First-principles data

Crystal, Space group, System, Functional, Remark, Result
wurtzite AlN, P63mc, "C on Al's site, net spin 0 μB at charge -1 and 1 μB at charge -2, in a metastable form at charge -1", DFT-r2SCAN, it has rearranged away from the named sites; one charge is never the lowest (negative U); such energies were too low in their lab check, "vertical defect-to-conduction-band transition energy, initial charge -2 2.01 eV; Eem for hole capture at q = -2 (vertical, if radiative) 2.89 eV"
"InGaZnO4 (amorphous, quench rate = 270 K/ps)", -, "O atom (neighbours Ga at 1.87 Å (which has 4 O), Zn at 2.06 Å (4 O), Ga at 2.18 Å (5 O), In at 2.23 Å (5 O)), sample 5, generated by quenching, no defect introduced, smeared by 1 eV, energy axis anchored to the peak position measured for ZnO", r2SCAN with half a core hole, such values missed their lab check; a learned potential made the glass, "O K-edge absorption threshold (taken at a cross-section of 0.25 Mb) 532.27 eV; O K-edge XAS intensity-weighted average energy (IWAE, 528–548 eV) 538.61 eV; energy position of peak 1 of 2 in the O K-edge X-ray absorption near-edge structure 535.0 eV; position of the 2nd of 2 oxygen K-edge absorption peaks 539.5 eV"
α-cristobalite SiO2(101) slab bearing 4.9 single silanols (≡Si-OH) per square nanometer of surface, -, "band of the Si-O stretch of OH bonded to Hf and Si (one mode per cell) at the reacting site after the step Hf-O-H* + ZrCl4 → Hf-O-ZrCl3* + HCl (earlier: HfCl4 binds at O-H and loses Cl as HCl, then H2O replaces the grafted group's Cl with OH, releasing HCl (three times)), lateral cell size 1.6 nm²", r2SCAN+rVV10, "such values missed their lab check in r2SCAN+rVV10; the product may have lower forms; less sure, as it couples to atoms that were held", wave number (harmonic) 818 1/cm; ν̃_harm with H replaced by ²H 791 1/cm
N on O's site near the interface of amorphous Al2O3 on amorphous InGaZn4O7, -, 0.3 Å into the amorphous Al2O3 from interface 1, TASK, one site in one model; a metastable level in HSE06; the glass itself may hold the carrier; includes a wider rearrangement of the stack; the same calculation in HSE06 missed its lab check, "ε(+4/+3) − E_VBM, a-InGaZn4O7 0.28 eV; ε(+1/0) − E_VBM, a-InGaZn4O7 0.23 eV; ε(0/-1) − E_VBM, a-InGaZn4O7 0.40 eV"
HfO2, #29, "Ti–H defect pair (Ti_{Hf}–H_{i}), most stable geometry for each charge state", DFT-HSE06, not checked against measurements, "relaxation volume (charge state +1, electron reservoir at the VBM) -3.1 Å3; relaxation volume at charge +1, Fermi level at the bottom of the conduction band -1.7 Å3; ∂E^f/∂ε_biax, (001) plane, tensile ε > 0, q = +1, EF = VBM 82 meV/%; dE_f/dε (uniaxial stress ∥ [100], tensile ε > 0, q = +1, EF = E_VBM) -2 meV/%"
ordered Mg0.75Cd0.25Te, #215, "B replacing Te (BTe), atomically ordered alloy, each species in equilibrium with its pure elemental phase", DFT-HSE06, not checked against measurements, "ΔHf (EF = E_VBM + Eg/2) 6.12 eV; energetically most favorable charge state, Fermi level halfway between VBM and CBM -1 e; formation energy at the VBM for charge state +4 3.85 eV; formation energy at the VBM for charge state +3 3.92 eV; formation energy at the VBM for charge state +2 4.51 eV; formation energy at the VBM for charge state 0 6.16 eV"
"free-standing Hf0.5Zr0.5O2 slab (parent phase: antipolar orthorhombic Pbca, orientation: (001), cation layers: 6)", -, "indexed on a 10.0 × 5.2 × 5.1 Å cell, Hf and Zr in alternate planes, bare, doped with 1 Ti for Hf per 53 Å² cell, dopants in the outermost cation layer", r2SCAN+rVV10, not checked against measurements; the k-mesh can miss a band edge, ionization energy of the surface near the dopants 7.17 eV; IE (face away from the dopants) 7.07 eV; χ (dopant-side surface) 3.78 eV; depth of the conduction band minimum below the vacuum level of the far face 3.68 eV; calculated energy band gap (counting any surface states) 3.4 eV
clean monoclinic ZrO2(001), -, "ordered monolayer of the carboxylic acid C19H38O2 (R-COOH → RCOO* + H*, R = octadecyl, H* on a surface anion), 2.48 molecules per square nanometre, with 2 in the computational cell", optB88-vdW on rev-vdW-DF2 geometries, this kind of calculation missed its lab check; such changes were mostly too negative; the surface may rebuild to a lower form; includes a rearrangement of the surface, Φ_coated − Φ_uncoated (step in E_vac at zero band bending) -1.26 eV